We ran DFT (r2SCAN) on Mo occupying Si sites at the (113) twin plane in C54 TiSi2 (1.4 solute atoms per nm², axes named a < b < c) (remark: not checked against measurements) and found that its segregation energy at the most favorable site relative to the corresponding bulk TiSi2 site, negative if segregating is -1.92 eV.